When gaseous InCl2(hfac) (name: dichloro(hexafluoroacetylacetonato)indium) is calculated with ωB97X-D3(BJ), the q_Hirshfeld(In) is 0.67 e, the Hirshfeld charge per Cl atom is -0.24 e and the hfac ligand Hirshfeld charge is -0.19 e.